Task: estimate the r2SCAN+rVV10 result for Ta20.4Al8.5Ti2.5O68.7 glass (remark: a learned potential made the glass).
Answer: dens. 6.558 g/cm³, Young's modulus 105 GPa, avg. CN of cations 5.32, average bond length 1.925 Å and ΔE_f -3.08 eV/atom

Q: What does r2SCAN with HSE06's shift give for Lu18.2Hf11.3Zr6.9O63.6 glass (remark: a learned potential made the glass)?
A: The theoretical Tauc gap is 5.35 eV and the refractive index (633 nm) is 2.064.

Task: estimate the r2SCAN+rVV10 result for Ga15.9Sn14.7Zn8.1O61.3 glass (remark: a learned potential made the glass).
Answer: dens. 5.949 g/cm³, Young's modulus 120 GPa, avg. CN of cations 5.08, average bond length 1.991 Å and ΔE_f -1.82 eV/atom

Q: What does r2SCAN with HSE06's shift give for Si25.7Ca11.5O62.8 glass (remark: a learned potential made the glass)?
A: The theoretical Tauc gap is 6.40 eV and the refractive index (633 nm) is 1.555.